Simulation summary

intermetallic Hf3VFe4 [P4/mmm, tetragonal] by DFT-r2SCAN → DOS at E_F 0.58 per eV per atom